DFT results

* amorphous SiO2 with 4.1 OH per nm², carrying the product of O-H* + Mo(C6H6)2 → O-Mo(C6H6)(C6H6·H)*, reaction Mo(C6H6)(C6H6·H)* + H2 → MoH(C6H6)* + C6H6·H2, 1.45 nm² surface unit cell, gas-phase pressure of 10 Pa: transition-state theory on r2SCAN+rVV10 (remark: not checked against measurements; a lower path may exist; one patch of a glass that a learned potential made; the precursor's own reaction is doubtful; the saddle covers only part of the step; the slab has a lower form) log10 of the net rate per site in s⁻¹, ignoring competing reactions (150 °C) -12.3, log10 of the net rate per site in s⁻¹, ignoring competing reactions (250 °C) -8.4, log10 of the net rate per site in s⁻¹, ignoring competing reactions (350 °C) -5.9, log10 of the net rate per site in s⁻¹, ignoring competing reactions (450 °C) -4.1